DD-RSH-CAM gives substitutional Cd on the Si site (Cd_Si) in α-Si₃N₄ (substitutional on Wyckoff letter c (multiplicity 6), nitrogen coordination number 4, mean neighbour distance 1.73 Å) (remark: this charge state isn't settled) a d_min(Cd–N), q = -2 of 2.07 angstrom, a Δr(Cd) from the lattice site, q = -2 of 0.07 angstrom, a d_min(Cd–N), q = -4 of 2.06 angstrom and a Δr(Cd) from the lattice site, q = -4 of 0.09 angstrom.

HSE06 gives Cd on Al's site in GaAl7N8 (Cm) (an ordered alloy, on the 2a site with 4 N neighbours at a mean 1.90 Å) a d_min(Cd–N), q = +1 of 2.09 angstrom, a Δr(Cd) from the lattice site, q = +1 of 0.08 angstrom, a d_min(Cd–N), q = 0 of 2.12 angstrom, a Δr(Cd) from the lattice site, q = 0 of 0.06 angstrom, a d_min(Cd–N), q = -1 of 2.16 angstrom and a Δr(Cd) from the lattice site, q = -1 of 0.03 angstrom.

DD-RSH-CAM predicts that substitutional Cd on the In site (Cd_In) in ordered In₀.₁₂₅Al₀.₈₇₅N (Cm) (alloy with an ordered atomic arrangement) has a d_min(Cd–N), q = -1 of 2.15 angstrom and a Δr(Cd) from the lattice site, q = -1 of 0.03 angstrom.

HSE06 predicts that substitutional Cd on the B site (Cd_B) in hexagonal BN (remark: this charge state isn't settled) has a d_min(Cd–N), q = -2 of 2.10 angstrom and a Δr(Cd) from the lattice site, q = -2 of 1.08 angstrom.